## gas-phase reaction of MoCl4 with GeH4 giving the oxidative-addition product MoH(GeH3)Cl4
ωB97X-D3(BJ) results
Hirshfeld partial charge on Mo in the reaction product: 0.57 e